{"formula": "Sc6RuTeSe", "sg": "P-6", "xc": "LDA (VWN)", "remark": "doubtful: it includes the strain energy of another functional's geometry", "energy of mixing ΔE_mix (reference states: Sc6RuSe2 and Sc6RuTe2, both in space group P-62m) [meV/atom]": 5.939}